Simulation summary

Crystal & Symmetry & Theory & Result \\
\hline
GaAl5N5Sb & R3 & r²SCAN & bulk modulus 147 GPa \\
ZnSiO3 & R3c & rSCAN & calculated smallest direct gap 4.591 eV \\